With r²SCAN+rVV10, we obtain for Mg5Se3S2 (C2/m) a density ρ of 3.66 g/cc, an energy relative to competing phases of 12 meV/atom and a crystal binding energy relative to isolated atoms of 3.89 eV per atom.
With r²SCAN+rVV10, we obtain for BiMoO4 (I-4m2) an E_f of -1.68 eV per atom.